Sr2Ag2AsPO8 in Amm2, orthorhombic | DFT-HSE06 (remark: doubtful: it includes the strain energy of another functional's geometry) | excess enthalpy over a mechanical mixture of Cmcm SrAgAsO4 and Cmcm SrAgPO4 3.764 meV atom⁻¹